DFT results

Crystal & System & Method & Remark & Result \\
\hline
(0001)-oriented α-Al$_2$O$_3$ with a hydroxylated surface, 15.3 bridge-bonded OH per nm² & reaction O-H* + InMe3 → O-InMe2* + CH4 (first ligand exchange), A = 1.37 nm² per surface cell & r2SCAN+rVV10 & - & length of the newly formed In-O bond in the product 2.07 Å \\
hydroxylated rutile SnO$_2$ (110) surface with terminal and bridging OH densities of 4.7 and 4.7 nm⁻² respectively & reaction O-InMe2* + H2O → O-InMe(OH)* + CH4 (co-reactant's ligand exchange; following O-H* + InMe3 → O-InMe2* + CH4; the grafted In is bonded to one O and one OH of the surface), A = 1.29 nm² per surface cell & r2SCAN+rVV10 & sensitive to the slab's thickness & length of the newly formed In-O bond in the product 2.07 Å; length of the newly formed H-O bond in the product 1.00 Å \\
a-SiO$_2$ with a surface OH coverage of 4.1 per nm² & reaction O-H* + InCp → O-In* + CpH (InCp = (cyclopentadienyl)indium), A = 1.45 nm² per cell & r2SCAN+rVV10 & one patch of a glass that a learned potential made; the slab has a lower form & In–O bond length of the newly formed bond in the product 2.13 Å \\